According to r2SCAN, ordered Ba0.5Sr0.5O2 in C2/m (1 + 1 superlattice) has an electron band mass of 0.59 m_e.
At the PBEsol level, SrNiPtGe in P2/m (1 + 1 superlattice) shows a DOS within ~0.4 eV of E_F of 0.514 states/eV per atom.
At the HSE06 level, BaCaAg4 in Pmmm (1 + 1 superlattice) (remark: doubtful: it includes the strain energy of another functional's geometry) shows an enthalpy of formation of -0.22 eV atom⁻¹.
At the HSE06 level, BaBiN3 in Pm-3m shows a computed electronic band gap of 0.00 eV.
At the LDA level, RuSi2 in P4/mmm shows a reflectivity R(λ = 589 nm) of 37.40 %, a RI at 589 nm of 3.617, an extinction coefficient at 589 nm of 1.339, a RI at 193 nm of 2.292 and an extinction coefficient at 193 nm of 2.876.
According to optPBE-vdW, MnFeCo2Si2 in Pmc21 (1 + 1 superlattice) (remark: doubtful: it includes the strain energy of another functional's geometry) has an enthalpy of formation of -0.34 eV atom⁻¹.
At the r2SCAN+D3(BJ) level, Po3AsP in P2/m (1 + 1 superlattice) shows a ρ_calc of 8.458 g/cm3, a mean distance to the closest neighbouring atom of 2.888 Å, a cell length a of 7.146 Å, a unit cell dimension b of 4.117 Å, a lattice constant c of 10.04 Å and a cell angle beta (conventional cell) of 103.0 deg.
At the PBEsol+DMFT level, LaRuAl3 in Pm-3m shows a highest long-lived on-site d-electron moment in the paramagnetic (PM) phase of 0.000 Bohr magnetons, a largest instantaneous d-shell moment m_inst of 1.306 Bohr magnetons and a QP mass enhancement of 1.040.
According to PBEsol+D3(BJ), RbAuC2 in P42/mmc (remark: doubtful: it includes the strain energy of another functional's geometry) has an enthalpy of formation of 0.41 eV atom⁻¹.
At the PET-OMat-S (machine-learned potential) level, Zn2Pb2PBi2Sb in P1 shows a compression modulus of 36 GPa.
According to SevenNet-0 (machine-learned potential), Ba4CuAuAs2 in P4/mmm (1 + 1 superlattice) has an enthalpy of formation of -0.77 eV atom⁻¹.
According to HSE06, CaBiSbO4 in Cm (1 + 1 superlattice) has a median optical excitation energy of 7.311 eV.
According to optB88-vdW, Y2H2ClI3 in P3m1 has a harmonic mean of the directional hole effective masses of 1.169 m_e.
According to r2SCAN, InCrFBrCl in Pmmm (1 + 1 superlattice) has a computed electronic band gap of 0.00 eV.
At the HSE12 level, MnFe3PdNi in Pm shows a DOS within ~0.4 eV of E_F of 0.237 states/eV per atom, a spin polarization ratio near the Fermi energy of -23.91 % and a maximum spin magnetic moment on a single atom of 3.865 Bohr magnetons.
At the HSE06 level, Ta2Mo2CoIrRh2 in Pmmm (2 + 2 superlattice) shows a computed electronic band gap of 0.00 eV.